Simulation summary

With HSE06, we obtain for the rhombohedral Ga3AlAs3Sb (11-20) surface in #160 (8.2 Å film) an ionization energy of 5.32 eV.